First-principles data

BPSG with an atomic ratio B:P:Si = 3:2:14 (modeled as Si28B6P4O75), reaction P-O + HBr → P-Br + H-O of one molecule with one P-O bond, at a representative 1.56 Å P–O bond, attacked P coordinated by 4 O, leaving O by 1 P and 1 Si, P–O–Si angle 143°
functional: r2SCAN+rVV10
remark: the glass is a bond-switching model; rough, as the saddle's unstable mode wasn't resolved; includes a lasting rearrangement of the glass
zero-point energy correction to the transition-state energy relative to the free gas and the empty glass: 0.11 eV

a-As2Se3, reaction Se-Se + H2O → Se-OH + H-Se of one molecule with one Se-Se bond, one 2.36 Å target bond screened for a low TS, attacked Se coordinated by 1 Se and 1 As, leaving Se coordinated by 1 Se and 1 As at 99° to the bond
functional: r2SCAN+rVV10
remark: a learned potential made the glass; a higher saddle may lie on the way
zero-point energy correction to the transition-state energy relative to the free gas and the empty glass: -0.06 eV

a-Zn2SiO4, reaction Si-O + NH3 → Si-NH2 + H-O of one molecule with one Si-O bond, single site picked for low TS energy, d(Si–O) = 1.6 Å, attacked Si coordination 4 O, leaving O coordination 1 Si + 1 Zn, ∠Si–O–Zn = 109°
functional: r2SCAN+rVV10
remark: a learned potential made the glass; other bonds change too; leaves out any barrier to the bond's final parting; includes a lasting rearrangement of the glass
zero-point energy correction to the transition-state energy relative to the free gas and the empty glass: 0.08 eV

a-Si4O5N2, reaction Si-O + HBr → Si-Br + H-O of one molecule with one Si-O bond, one site picked for a low-lying TS, d(Si–O) = 1.62 Å, ∠Si–O–Si = 132°, attacked Si bound to 2 O + 2 N, leaving O to 2 Si
functional: r2SCAN+rVV10
remark: a learned potential made the glass; the attacked bond doesn't fully break
zero-point energy correction to the transition-state energy relative to the free gas and the empty glass: 0.09 eV
ΔZPE of reaction (vs. free molecule + bare glass): 0.13 eV